Computed values

PBEsol gives Br at the Te position (site 1 of 2) in a sheet of tungsten(IV) telluride (WTe2) (6.25% Br) a thickness d from the bottommost to the topmost atom of 4.192 Å, an average distance from the dopant site to its 3 nearest neighbors of 2.735 Å and a ΔA_atom/A_atom of -0.299 %.